Relaxed structures from a DFT study of these cases:
- an O vacancy with added H near the interface of amorphous HfO2 on amorphous SiO2
- an O vacancy near the interface of amorphous HfO2 on amorphous SiO2

They can include metastable forms and reference structures, such as a clean host or a free molecule. Learned potentials proposed many of the starting structures, and made any amorphous part.

A periodic cell (HHf40O149Si35, charge +2, net moment 1 μB), relaxed in r2SCAN:
225
Lattice="11 0 0 0 11 0 0 0 24.3671" pbc="T T T"
O 7.038 3.679 0.093
Si 8 2.366 0.199
Hf 8.034 7.365 0.152
Hf 3.339 10.793 0.206
O 1.229 3.302 0.544
Hf 4.357 7.62 0.84
O 0.943 8.713 0.81
O 7.012 1.27 0.964
O 9.315 2.763 1.115
Hf 10.587 4.584 1.134
O 6.255 8.046 1.248
O 1.678 0.373 1.32
O 8.711 5.803 1.459
O 8.987 8.691 1.47
Hf 7.22 10.07 1.497
Hf 10.855 10.53 1.53
O 4.038 0.946 1.834
O 3.515 9.349 1.822
O 8.954 0.123 2.05
Hf 2.36 2.217 2.006
O 0.652 5.861 2.251
O 3.409 6.748 2.394
O 4.154 3.434 2.507
Hf 5.671 1.982 2.649
O 7.339 3.086 2.977
O 5.792 10.825 2.961
O 0.029 1.173 3.087
Hf 1.527 7.671 3.055
O 0.156 9.228 3.106
Hf 9.171 1.882 3.154
O 9.769 4.138 3.242
Hf 7.899 5.033 3.174
O 1.371 3.391 3.325
O 7.463 9.196 3.389
Hf 9.274 8.413 3.463
Hf 3.701 10.493 3.463
Hf 4.023 5.208 3.595
O 5.976 5.615 3.592
O 2.546 1.07 3.864
Hf 0.385 4.954 4.283
O 8.315 6.743 4.333
O 10.876 7.109 4.322
O 2.78 8.734 4.341
O 8.122 0.635 4.443
O 2.171 5.959 4.532
O 5.424 1.706 4.613
Hf 6.568 10.207 4.899
Hf 1.067 1.876 4.977
O 9.941 2.329 5.188
O 3.966 3.938 5.279
O 4.55 10.304 5.305
O 7.563 4.489 5.449
O 9.252 9.189 5.439
O 4.411 6.369 5.464
O 6.044 8.276 5.53
Hf 6.486 6.303 5.663
O 1.307 3.807 5.759
O 10.182 5.263 5.987
Hf 3.985 8.416 6.049
O 0.236 0.238 6.085
Hf 9.152 0.369 6.147
Hf 9.808 7.27 6.123
Hf 4.472 2.286 6.224
O 2.535 1.669 6.511
Hf 9.002 3.66 6.521
Hf 2.757 5.165 6.474
O 7.146 10.782 6.753
O 8.036 6.864 6.999
O 0.318 8.021 7.145
O 8.32 1.897 7.15
O 2.476 9.449 7.252
O 3.239 6.961 7.482
O 5.847 2.899 7.602
Hf 0.543 10.03 7.697
O 3.391 3.722 7.893
O 1.218 5.452 7.895
O 5.822 5.851 7.925
O 0.011 2.953 8.008
O 4.876 8.977 7.971
O 4.672 0.707 8.063
O 9.667 10.662 8.187
Hf 6.827 1.094 8.326
Hf 1.841 2.338 8.35
O 8.798 4.305 8.463
H 4.314 1.378 8.739
Hf 1.611 7.306 8.678
O 1.728 0.359 8.805
Hf 7.799 6.121 8.845
Hf 3.457 10.148 8.885
Hf 10.821 4.623 9.196
O 9.794 6.495 9.25
Hf 4.858 7.357 9.19
Hf 5.024 4.047 9.254
O 0.462 8.854 9.523
O 8.344 1.701 9.645
O 6.997 10.485 9.601
O 6.904 7.643 9.72
O 3.056 8.357 9.722
O 3.827 5.746 9.893
O 5.872 2.273 10.107
O 6.759 4.808 10.139
O 1.45 3.5 10.185
Hf 9.251 10.976 10.158
O 1.067 6.171 10.395
Hf 7.971 3.293 10.705
O 9.037 9.045 10.823
O 10.757 0.884 10.921
O 9.921 3.776 10.902
Hf 10.485 7.621 10.912
O 4.012 10.63 11.015
O 3.994 3.67 11.141
O 5.076 8.274 11.126
Hf 7.025 9.196 11.092
Hf 4.315 1.725 11.459
Hf 2.575 5.091 11.472
Hf 0.35 2.546 11.756
O 9.116 6.491 11.956
Si 4.243 9.342 12.024
O 7.836 10.998 11.981
O 2.388 1.71 12.262
O 7.868 2.578 12.494
O 0.551 7.775 12.544
O 5.617 1.364 12.83
O 1.072 4.274 12.89
O 3.04 8.878 12.946
Si 7.235 1.161 12.967
O 3.438 5.981 12.997
O 7.402 8.12 12.989
O 5.525 9.712 13.031
Si 8.55 6.984 13.365
O 0.306 1.895 13.642
Si 1.817 1.371 13.794
Si 0.229 7.511 14.1
Si 6.253 8.644 14.069
O 1.806 10.814 14.078
O 9.658 4.137 14.216
O 7.777 5.884 14.248
Si 4.319 6.081 14.345
O 5.328 7.376 14.297
O 9.63 7.775 14.281
Si 0.267 4.468 14.363
Si 2.394 9.369 14.369
O 7.629 0.832 14.49
O 5.095 4.664 14.542
O 0.522 6.032 14.619
O 2.806 2.12 14.805
O 1.188 8.487 14.939
Si 8.455 4.718 15.165
O 7.059 9.378 15.244
O 3.562 9.405 15.483
O 0.703 3.762 15.738
O 7.236 3.781 15.705
O 3.508 6.341 15.732
Si 7.722 10.825 15.732
Si 5.62 3.93 15.91
O 4.944 2.477 16.167
Si 3.404 2.008 16.316
O 9.23 10.83 16.332
O 9.214 5.348 16.438
O 3.135 0.529 16.874
O 0.323 1.388 16.865
O 6.801 0.302 16.957
Si 3.43 9.962 17.012
Si 0.898 2.911 17.095
O 5.099 4.834 17.166
Si 4.248 6.227 17.184
O 2.509 2.931 17.301
O 5.37 7.373 17.402
Si 10.038 0.622 17.512
O 4.795 9.853 17.787
O 2.41 9.058 17.876
Si 8.979 5.699 17.995
O 7.674 6.576 18.156
Si 6.219 10.415 18.163
O 9.166 1.787 18.266
O 3.147 6.495 18.338
O 0.165 3.465 18.436
O 10.245 6.528 18.536
Si 6.507 7.566 18.545
O 7.093 9.082 18.474
O 10.443 10.583 18.687
O 8.725 4.336 18.818
Si 2.636 7.902 19.01
Si 9.708 3.094 19.08
O 6.059 0.332 19.456
O 1.252 7.651 19.745
Si 10.722 7.231 19.901
O 5.963 7.19 20.029
O 3.681 8.408 20.159
Si 9.915 10.182 20.172
O 9.88 8.572 20.265
O 8.443 10.764 20.466
Si 7.053 0.542 20.687
O 9.717 2.868 20.702
O 7.241 2.126 20.833
Si 4.761 7.581 21.047
O 10.56 6.169 21.123
O 10.892 10.84 21.29
O 3.987 6.286 21.645
Si 8.401 2.876 21.659
O 6.331 10.981 22.011
O 7.857 4.346 22.055
O 5.426 8.494 22.244
O 0.976 1.856 22.639
Si 0.392 0.327 22.733
O 2.6 4.13 22.725
O 5.219 4.224 22.659
Si 10.655 6.572 22.684
Si 3.895 5.156 22.82
O 0.993 7.535 22.77
Si 6.156 9.739 22.991
O 8.576 2.05 23.071
O 9.397 7.433 23.147
O 1.69 10.285 23.097
Si 6.697 4.63 23.166
Si 1.98 2.83 23.477
O 6.747 6.159 23.616
O 10.747 5.305 23.702
Si 1.59 8.68 23.693
O 3.207 8.634 23.835
O 7.514 9.352 23.796
O 10.436 0.036 23.979
O 3.127 1.854 24.099
O 3.925 5.938 24.232
O 5.284 10.282 24.274

A periodic cell (HHf40O149Si35, charge +2, net moment 1 μB), relaxed in r2SCAN:
225
Lattice="11 0 0 0 11 0 0 0 24.3671" pbc="T T T"
O 7.013 3.671 0.087
Hf 8.03 7.366 0.14
Si 7.976 2.357 0.188
Hf 3.32 10.774 0.208
O 1.209 3.27 0.627
O 0.87 8.689 0.699
Hf 4.346 7.604 0.863
O 7.009 1.25 0.957
O 9.294 2.776 1.091
Hf 10.538 4.598 1.101
O 1.632 0.292 1.288
O 6.25 8.04 1.252
O 8.707 5.788 1.447
Hf 10.818 10.424 1.422
O 9.011 8.698 1.453
Hf 7.227 10.075 1.494
O 3.467 9.299 1.838
O 3.965 0.912 1.89
O 8.991 0.124 2.038
Hf 2.234 2.096 2.103
O 0.635 5.816 2.276
O 3.401 6.708 2.418
O 4.12 3.383 2.538
Hf 5.64 1.969 2.687
O 5.803 10.821 2.947
O 0.128 1.359 2.978
O 7.352 3.032 2.984
Hf 9.196 1.874 3.135
Hf 1.577 7.653 3.117
O 0.181 9.195 3.067
O 9.782 4.104 3.227
Hf 7.877 4.998 3.171
O 7.497 9.192 3.371
Hf 9.294 8.379 3.463
Hf 3.711 10.444 3.475
O 1.516 3.408 3.579
Hf 3.995 5.137 3.619
O 5.958 5.553 3.588
O 2.477 0.935 3.921
Hf 0.334 4.991 4.267
O 8.332 6.703 4.29
O 8.172 0.605 4.437
O 10.895 7.11 4.353
O 2.789 8.71 4.371
O 5.389 1.711 4.644
O 2.161 5.954 4.574
Hf 6.608 10.183 4.894
Hf 1.042 1.779 5.052
O 9.967 2.3 5.204
O 3.917 3.934 5.323
O 4.603 10.264 5.27
O 7.588 4.472 5.413
O 9.278 9.132 5.435
O 4.431 6.362 5.478
O 6.096 8.247 5.5
Hf 6.505 6.286 5.661
O 1.28 3.827 5.774
O 0.233 0.146 6.042
O 10.2 5.24 5.992
Hf 4.039 8.427 6.075
Hf 9.149 0.34 6.179
Hf 9.861 7.273 6.169
Hf 4.477 2.255 6.322
O 2.486 1.702 6.546
Hf 8.985 3.634 6.527
Hf 2.833 5.229 6.521
O 7.218 10.71 6.747
O 8.064 6.838 6.981
O 8.281 1.882 7.128
O 0.409 7.998 7.152
O 2.562 9.544 7.199
O 3.282 7.001 7.497
O 5.886 2.992 7.603
Hf 0.608 10 7.703
O 4.755 0.7 7.807
O 0.089 2.99 7.928
O 3.404 3.718 7.923
O 1.266 5.474 7.886
O 5.832 5.869 7.927
O 4.952 8.978 7.93
O 9.726 10.665 8.189
Hf 6.743 1.079 8.296
Hf 1.9 2.313 8.447
O 8.813 4.306 8.449
O 1.723 0.331 8.8
Hf 7.801 6.135 8.846
Hf 1.689 7.321 8.76
Hf 3.599 10.342 8.777
Hf 5.049 4.079 9.249
Hf 10.841 4.639 9.168
O 9.804 6.504 9.216
Hf 4.87 7.42 9.198
O 0.478 8.828 9.52
H 3.426 1.726 9.643
O 8.323 1.71 9.615
O 6.961 10.507 9.596
O 6.932 7.673 9.711
O 3.115 8.482 9.666
O 3.786 5.809 9.878
Hf 9.253 0.017 10.137
O 5.864 2.314 10.096
O 6.773 4.838 10.142
O 1.434 3.526 10.195
O 1.058 6.171 10.396
Hf 7.966 3.294 10.681
O 9.048 9.081 10.806
O 10.759 0.933 10.892
O 9.917 3.804 10.869
Hf 10.463 7.628 10.895
O 4.073 10.669 10.98
O 4.012 3.727 11.148
O 5.097 8.285 11.134
Hf 7.035 9.224 11.094
Hf 4.31 1.764 11.449
Hf 2.584 5.115 11.484
Hf 0.328 2.586 11.768
O 9.078 6.508 11.924
O 7.842 0.015 11.977
Si 4.246 9.378 11.986
O 2.38 1.749 12.262
O 7.899 2.587 12.477
O 0.545 7.742 12.521
O 5.63 1.4 12.819
O 1.071 4.3 12.902
O 3.024 8.926 12.894
Si 7.239 1.183 12.96
O 3.434 6.015 13.007
O 7.391 8.14 12.986
O 5.513 9.736 13.027
Si 8.531 6.992 13.345
O 0.296 1.919 13.646
Si 1.811 1.399 13.788
Si 0.224 7.513 14.082
Si 6.24 8.67 14.063
O 1.797 10.842 14.065
O 9.662 4.154 14.215
O 7.765 5.886 14.224
O 5.327 7.396 14.308
O 9.623 7.773 14.255
Si 2.386 9.392 14.328
Si 0.269 4.487 14.377
Si 4.319 6.101 14.353
O 7.623 0.856 14.487
O 5.088 4.678 14.539
O 0.523 6.049 14.642
O 2.8 2.141 14.805
O 1.179 8.51 14.897
Si 8.446 4.73 15.151
O 7.051 9.402 15.237
O 3.552 9.412 15.444
O 7.231 3.787 15.691
O 3.506 6.349 15.739
Si 7.73 10.841 15.722
O 0.7 3.776 15.753
Si 5.617 3.932 15.9
O 4.947 2.474 16.154
Si 3.406 2.009 16.309
O 9.251 10.843 16.292
O 9.19 5.372 16.426
O 3.135 0.527 16.858
O 0.338 1.391 16.86
O 6.848 0.306 16.981
Si 3.437 9.959 16.978
Si 0.909 2.914 17.1
O 5.093 4.826 17.163
Si 4.24 6.217 17.192
O 2.519 2.932 17.303
O 5.358 7.362 17.427
Si 10.044 0.624 17.487
O 4.819 9.853 17.72
O 2.432 9.05 17.856
Si 8.971 5.702 17.987
O 7.656 6.556 18.184
Si 6.229 10.403 18.157
O 9.177 1.787 18.25
O 3.134 6.479 18.344
O 0.18 3.457 18.448
O 10.232 6.548 18.512
O 7.085 9.065 18.494
Si 6.494 7.551 18.568
O 10.426 10.568 18.654
O 8.739 4.333 18.805
Si 2.633 7.898 18.997
Si 9.715 3.089 19.074
O 6.038 0.302 19.461
O 1.24 7.664 19.72
Si 10.711 7.242 19.88
O 5.948 7.172 20.053
Si 9.912 10.191 20.148
O 3.672 8.399 20.156
O 9.879 8.583 20.266
O 8.441 10.771 20.461
Si 7.04 0.529 20.684
O 9.703 2.856 20.696
O 7.22 2.116 20.82
O 10.537 6.167 21.092
Si 4.739 7.57 21.059
O 10.914 10.875 21.232
Si 8.382 2.863 21.646
O 3.953 6.285 21.666
O 7.843 4.334 22.046
O 6.327 10.972 22.016
O 5.404 8.49 22.252
Si 0.4 0.329 22.69
O 0.957 1.869 22.676
O 5.205 4.226 22.65
Si 10.666 6.567 22.652
O 1.013 7.52 22.69
O 2.584 4.12 22.795
Si 3.879 5.149 22.84
Si 6.138 9.733 22.997
O 1.702 10.284 23.045
O 8.55 2.039 23.06
Si 6.685 4.624 23.157
O 9.416 7.42 23.156
Si 1.967 2.817 23.544
O 6.754 6.154 23.604
Si 1.588 8.67 23.623
O 10.773 5.298 23.671
O 3.197 8.622 23.84
O 7.503 9.343 23.795
O 10.412 10.995 23.903
O 3.106 1.814 24.126
O 3.936 5.93 24.251
O 5.271 10.274 24.287

A periodic cell (HHf40O149Si35, charge -1), relaxed in r2SCAN:
225
Lattice="11 0 0 0 11 0 0 0 24.3671" pbc="T T T"
O 7.029 3.686 0.047
Si 7.994 2.374 0.173
Hf 8.057 7.326 0.164
Hf 3.347 10.785 0.179
O 0.788 8.751 0.53
O 1.271 3.242 0.577
O 7.025 1.257 0.903
Hf 4.323 7.601 0.913
O 9.312 2.807 1.056
O 1.663 0.28 1.18
Hf 10.629 4.593 1.176
O 6.244 7.977 1.214
O 9.03 8.683 1.41
Hf 10.842 10.416 1.39
O 8.75 5.799 1.485
Hf 7.271 10.062 1.476
O 4.006 0.897 1.83
O 3.463 9.275 1.862
O 8.999 0.116 1.97
Hf 2.218 2.059 2.123
O 0.694 5.809 2.344
O 4.161 3.373 2.526
O 3.443 6.688 2.491
Hf 5.666 1.949 2.663
O 0.149 1.355 2.781
O 5.87 10.795 2.919
O 7.39 3.002 2.953
O 0.219 9.07 2.966
Hf 9.238 1.868 3.093
O 9.847 4.109 3.226
Hf 7.934 4.954 3.232
Hf 1.631 7.591 3.271
O 7.534 9.101 3.293
Hf 9.338 8.257 3.424
O 1.514 3.381 3.51
Hf 3.792 10.422 3.487
O 6.004 5.485 3.632
Hf 4.046 5.075 3.683
O 2.527 0.887 3.841
O 8.368 6.644 4.313
O 8.195 0.579 4.355
Hf 0.425 4.885 4.409
O 10.946 7.074 4.44
O 2.817 8.719 4.47
O 5.385 1.692 4.597
O 2.201 5.906 4.652
Hf 6.752 10.077 4.876
Hf 1.081 1.802 5.016
O 9.977 2.325 5.104
O 4.753 10.167 5.226
O 3.937 3.889 5.327
O 9.215 9.05 5.321
O 0.265 10.898 5.3
O 7.684 4.425 5.447
O 6.202 8.156 5.489
O 4.506 6.298 5.566
Hf 6.585 6.201 5.73
O 1.355 3.705 6.017
Hf 9.296 0.376 6.055
O 10.236 5.284 6.061
Hf 4.176 8.363 6.131
Hf 9.912 7.336 6.245
Hf 4.524 2.195 6.312
O 2.631 1.359 6.424
Hf 9.119 3.616 6.639
Hf 2.824 5.158 6.616
O 7.376 10.644 6.729
O 8.398 1.841 7.135
O 8.111 6.803 7.06
O 0.48 8.222 7.126
Hf 0.989 10.404 7.083
O 2.823 9.639 7.358
O 3.246 7.014 7.504
O 4.912 0.581 7.586
O 5.974 2.881 7.617
O 10.011 10.445 7.737
Hf 1.576 2.345 7.938
O 3.433 3.611 7.891
O 5.125 8.78 7.918
O 1.257 5.593 8.006
O 5.862 5.789 8.008
O 10.804 3.206 8.063
Hf 6.833 0.972 8.232
O 8.715 4.284 8.531
Hf 1.664 7.549 8.701
O 1.163 0.558 8.783
Hf 7.775 6.066 8.939
Hf 4.061 10.325 8.926
Hf 5.112 3.992 9.23
Hf 10.828 4.756 9.304
O 9.777 6.576 9.27
Hf 4.893 7.369 9.331
H 3.563 1.279 9.5
O 8.454 1.152 9.638
O 6.123 10.459 9.607
O 3.197 8.491 9.681
O 0.46 9.029 9.698
Hf 10.232 10.801 9.726
O 6.92 7.614 9.827
O 3.854 5.746 9.902
O 5.951 2.204 10.079
O 6.823 4.656 10.198
O 1.343 3.685 10.324
Hf 7.986 2.948 10.539
O 1.096 6.377 10.458
O 9.081 9.32 10.627
O 9.812 3.783 10.918
Hf 10.438 7.724 10.914
O 3.949 3.607 10.969
Hf 7.086 9.374 10.983
O 10.805 0.958 11.157
O 3.856 10.62 11.203
O 5.116 8.361 11.28
Hf 4.243 1.68 11.397
Hf 2.579 5.097 11.385
Hf 0.282 2.69 11.845
O 8.978 6.694 11.92
Si 4.153 9.336 12.159
O 7.331 10.899 12.191
O 2.383 1.875 12.298
O 7.851 2.461 12.414
O 0.356 7.915 12.619
O 5.437 1.595 12.928
Si 7.013 1.221 13.043
O 1.031 4.403 12.977
O 3.479 5.93 12.969
O 7.25 8.247 12.989
O 2.894 8.741 12.98
Si 8.388 7.1 13.341
O 5.172 9.782 13.381
O 0.329 1.991 13.75
Si 1.834 1.456 13.797
O 1.904 10.881 14.001
Si 6.128 8.717 14.126
O 7.7 5.901 14.175
Si 0.046 7.63 14.163
O 9.635 4.187 14.258
Si 4.306 6.07 14.336
O 9.441 7.841 14.339
Si 0.236 4.584 14.417
O 5.332 7.349 14.393
Si 2.281 9.379 14.354
O 7.442 0.966 14.588
O 5.064 4.645 14.576
O 0.4 6.165 14.698
O 2.802 2.172 14.86
O 0.976 8.665 14.973
Si 8.399 4.789 15.134
O 6.997 9.433 15.292
O 3.393 9.343 15.53
O 7.215 3.833 15.733
O 3.458 6.311 15.721
Si 7.646 10.885 15.748
O 0.688 3.895 15.811
Si 5.596 3.933 15.937
O 4.945 2.474 16.242
O 9.197 10.905 16.253
Si 3.394 2.021 16.35
O 9.126 5.47 16.407
O 0.305 1.438 16.844
O 3.105 0.54 16.9
Si 3.36 9.965 17.017
O 6.834 0.31 17.075
Si 0.891 2.956 17.1
O 5.053 4.836 17.192
Si 4.196 6.226 17.168
O 2.497 2.943 17.341
O 5.327 7.36 17.412
Si 10.008 0.656 17.45
O 4.773 9.839 17.706
Si 8.938 5.727 17.979
O 2.36 9.112 17.957
O 9.149 1.81 18.232
O 7.625 6.566 18.225
Si 6.165 10.387 18.199
O 3.095 6.517 18.321
O 0.163 3.473 18.462
O 10.205 6.548 18.53
O 7.016 9.05 18.543
Si 6.437 7.535 18.578
O 10.382 10.579 18.607
O 8.713 4.339 18.765
Si 2.596 7.908 19.029
Si 9.691 3.104 19.058
O 5.948 0.259 19.521
O 1.217 7.621 19.752
Si 10.681 7.228 19.909
O 5.881 7.122 20.044
Si 9.888 10.204 20.113
O 3.644 8.402 20.177
O 9.87 8.595 20.247
O 8.403 10.759 20.405
Si 7.009 0.512 20.695
O 9.678 2.866 20.672
O 7.205 2.099 20.791
O 10.501 6.155 21.115
Si 4.711 7.566 21.075
O 10.877 10.912 21.183
Si 8.361 2.858 21.625
O 3.92 6.292 21.682
O 7.812 4.33 21.986
O 6.353 10.971 22.054
O 5.412 8.504 22.214
Si 0.416 0.338 22.645
O 0.967 1.881 22.607
O 5.198 4.242 22.636
O 1.051 7.502 22.62
Si 10.692 6.562 22.682
O 2.59 4.118 22.761
Si 3.868 5.152 22.856
O 1.724 10.286 22.912
O 8.548 2.049 23.03
Si 6.159 9.707 23.012
Si 6.686 4.636 23.128
O 9.435 7.414 23.159
Si 2.003 2.786 23.498
O 6.776 6.165 23.542
Si 1.598 8.696 23.533
O 10.824 5.321 23.723
O 3.196 8.63 23.832
O 7.529 9.302 23.77
O 10.436 0.032 23.862
O 3.172 1.757 23.946
O 3.921 5.93 24.263
O 5.304 10.228 24.304

A periodic cell (HHf40O149Si35, charge +3), relaxed in r2SCAN:
225
Lattice="11 0 0 0 11 0 0 0 24.3671" pbc="T T T"
O 7.016 3.676 0.114
Si 7.985 2.37 0.214
Hf 8.021 7.36 0.164
Hf 3.343 10.782 0.21
O 1.21 3.297 0.583
Hf 4.356 7.587 0.864
O 0.959 8.66 0.857
O 7.011 1.269 0.993
O 9.298 2.775 1.137
Hf 10.567 4.589 1.15
O 1.677 0.341 1.343
O 6.248 8.049 1.273
O 8.71 5.801 1.484
O 8.985 8.688 1.486
Hf 7.216 10.07 1.502
Hf 10.846 10.513 1.545
O 4.035 0.938 1.844
O 3.522 9.325 1.818
Hf 2.354 2.196 2.016
O 8.956 0.121 2.07
O 0.649 5.831 2.307
O 3.399 6.717 2.429
O 4.146 3.409 2.549
Hf 5.664 1.966 2.695
O 7.332 3.078 3.01
Hf 1.499 7.66 3.032
O 5.784 10.822 2.968
O 0.027 1.187 3.089
O 0.139 9.218 3.131
Hf 9.155 1.884 3.163
Hf 7.898 5.021 3.195
O 9.773 4.134 3.271
O 1.403 3.379 3.415
O 7.467 9.21 3.408
Hf 3.689 10.466 3.447
Hf 9.259 8.404 3.48
Hf 4.017 5.173 3.628
O 5.971 5.6 3.609
O 2.529 1.029 3.848
Hf 0.374 4.927 4.345
O 2.761 8.704 4.331
O 8.308 6.742 4.352
O 10.876 7.089 4.356
O 8.111 0.636 4.456
O 2.164 5.9 4.604
O 5.427 1.684 4.672
Hf 1.059 1.842 4.937
Hf 6.549 10.217 4.904
O 9.92 2.338 5.209
O 3.977 3.932 5.346
O 4.533 10.283 5.282
O 7.577 4.501 5.469
O 4.415 6.363 5.486
O 6.035 8.274 5.506
O 9.27 9.184 5.468
Hf 6.496 6.309 5.651
O 1.319 3.724 5.914
Hf 3.982 8.415 6.015
O 0.21 0.264 6.125
O 10.19 5.262 6.054
Hf 9.117 0.376 6.161
Hf 9.825 7.282 6.154
Hf 4.48 2.242 6.306
O 2.53 1.602 6.466
Hf 2.791 5.186 6.494
Hf 8.986 3.646 6.575
O 7.143 10.764 6.769
O 8.027 6.88 7.012
O 8.262 1.893 7.171
O 0.358 8.043 7.175
O 2.498 9.584 7.194
O 3.21 7.013 7.477
O 5.879 2.993 7.639
Hf 0.576 10.046 7.696
O 3.379 3.676 7.949
O 4.905 8.991 7.924
O 4.683 0.772 7.979
O 10.815 3.024 7.979
O 1.247 5.439 7.957
O 5.789 5.877 7.972
Hf 1.689 2.49 8.1
O 9.67 10.661 8.203
Hf 6.72 1.1 8.315
O 8.722 4.338 8.537
Hf 1.629 7.333 8.736
Hf 3.556 10.304 8.733
O 1.72 0.523 8.848
Hf 7.752 6.163 8.856
Hf 5.032 4.085 9.245
Hf 10.766 4.691 9.196
O 9.767 6.546 9.249
Hf 4.829 7.429 9.188
O 0.457 8.9 9.546
O 7.042 10.496 9.606
O 8.296 1.729 9.677
O 3.06 8.479 9.665
O 6.878 7.681 9.758
O 3.775 5.807 9.888
O 5.764 2.256 10.123
O 1.404 3.487 10.115
Hf 9.142 10.965 10.089
H 0.678 0.555 10.223
O 6.716 4.838 10.193
O 1.029 6.199 10.434
Hf 7.969 3.347 10.699
O 10.895 0.834 10.77
O 9.007 9.088 10.847
O 9.916 3.804 10.917
Hf 10.458 7.665 10.927
O 4.048 10.745 10.98
O 3.921 3.653 11.08
O 5.036 8.339 11.114
Hf 6.989 9.216 11.145
Hf 2.58 5.133 11.443
Hf 4.383 1.758 11.573
Hf 0.369 2.65 11.754
O 7.799 0.036 12.006
O 9.092 6.535 11.972
Si 4.205 9.425 11.984
O 2.371 1.707 12.244
O 7.902 2.606 12.485
O 0.515 7.843 12.554
O 1.045 4.273 12.882
O 3.001 8.969 12.904
Si 7.272 1.212 13.018
O 5.645 1.472 12.962
O 3.414 6.008 12.979
O 7.377 8.159 13.009
O 5.5 9.762 13.005
Si 8.525 7.018 13.388
O 0.252 1.871 13.567
Si 1.772 1.369 13.773
Si 0.21 7.544 14.109
Si 6.208 8.694 14.075
O 1.733 10.823 14.093
O 9.627 4.173 14.196
O 7.748 5.918 14.261
Si 4.294 6.111 14.336
O 5.285 7.42 14.27
O 9.611 7.799 14.306
Si 0.229 4.496 14.37
Si 2.376 9.395 14.363
O 7.695 0.87 14.523
O 5.072 4.693 14.514
O 0.516 6.053 14.589
O 2.755 2.134 14.776
O 1.198 8.486 14.947
Si 8.425 4.739 15.166
O 7.016 9.431 15.241
O 3.561 9.439 15.454
O 0.663 3.756 15.718
O 7.203 3.793 15.679
O 3.484 6.363 15.719
Si 7.726 10.848 15.763
Si 5.588 3.947 15.886
O 4.904 2.494 16.12
Si 3.367 2.023 16.291
O 9.197 5.345 16.44
O 9.228 10.808 16.369
O 3.1 0.543 16.844
O 0.302 1.396 16.865
O 6.803 0.335 16.979
Si 3.419 9.981 16.998
Si 0.867 2.921 17.093
O 5.071 4.847 17.141
Si 4.219 6.241 17.177
O 2.48 2.952 17.274
O 5.336 7.391 17.4
Si 10.036 0.618 17.539
O 4.785 9.894 17.768
O 2.411 9.059 17.855
Si 8.95 5.7 18
O 7.64 6.577 18.13
Si 6.209 10.433 18.174
O 9.159 1.783 18.288
O 3.115 6.495 18.328
O 0.138 3.483 18.429
O 10.211 6.53 18.546
Si 6.481 7.572 18.541
O 7.069 9.087 18.469
O 10.461 10.589 18.713
O 8.694 4.335 18.818
Si 2.617 7.908 19
Si 9.688 3.103 19.091
O 6.048 0.333 19.476
O 1.228 7.668 19.728
Si 10.704 7.234 19.906
O 5.943 7.186 20.024
O 3.664 8.402 20.152
Si 9.913 10.18 20.19
O 9.86 8.571 20.278
O 8.444 10.775 20.466
Si 7.053 0.548 20.699
O 9.706 2.89 20.715
O 7.236 2.132 20.849
Si 4.744 7.578 21.047
O 10.561 6.169 21.13
O 10.89 10.824 21.317
Si 8.392 2.887 21.676
O 3.971 6.288 21.66
O 6.343 10.982 22.027
O 7.841 4.353 22.081
O 5.417 8.498 22.237
O 0.959 1.84 22.678
O 2.577 4.122 22.744
O 5.2 4.222 22.671
Si 10.646 6.566 22.693
Si 0.383 0.307 22.761
Si 3.873 5.15 22.829
O 0.979 7.532 22.791
Si 6.151 9.734 22.993
O 8.57 2.059 23.09
O 1.681 10.264 23.14
Si 6.674 4.629 23.186
O 9.38 7.415 23.158
Si 1.958 2.828 23.505
O 10.744 5.304 23.721
O 6.717 6.155 23.653
Si 1.595 8.653 23.726
O 7.505 9.339 23.809
O 3.213 8.612 23.852
O 10.422 0.006 24.002
O 3.104 1.857 24.141
O 3.898 5.92 24.249
O 5.285 10.289 24.277
